formula & symmetry & system & method & remark & surface energy γ [J/m^2] \\
\hline
Sr2BeTiO5(011) slab & Imma & - & r2SCAN meta-GGA & - & 1.09 \\
La4MgNi(331) slab & F-43m & non-spin-polarized & r2SCAN meta-GGA & - & 0.87 \\
Ba2GaTaO6(100) slab & Fm-3m & - & r2SCAN meta-GGA & - & 1.24 \\
Na3O(OH) & Pnma & (001) slab & r2SCAN meta-GGA & - & 0.46 \\
Cs2AuH2(107) slab & I4/mmm & - & r2SCAN+rVV10 & - & 0.24 \\
In14AlSb3As12 & P1 & (4-21) surface & r2SCAN meta-GGA & - & 0.55 \\
Ba2Cd3O5(110) slab & Immm & - & r2SCAN meta-GGA & - & 0.78 \\
Ag5In5Sn2(SO4)12(011) slab & P2/m & - & r2SCAN meta-GGA & perhaps lowered by a distortion & 0.43 \\
NaMnAlO4 & Pmmn & (010) surface, another cut & r2SCAN meta-GGA & may be polar & 1.65 \\
Ta8C7 & Fm-3m & (100) surface & r2SCAN meta-GGA & - & 1.80 \\
LaTa3N6(10-2) slab & P21/m & - & r2SCAN meta-GGA & - & 1.18 \\
ScPtP(20-21) slab & P-62m & - & r2SCAN meta-GGA & - & 1.25 \\